Calculated properties

crystal  space group  method  result
CrSeCl  Pmma  r2SCAN+rVV10  largest local moment 2.67 μ_B; saturation magnetization 0.00 T; ferromagnetic stabilization energy relative to the lowest competing magnetic order -95.4 meV per magnetic atom
(PCl4)(SeCl5)  P4/nmm  HSE06  calculated Eg (direct) 1.53 eV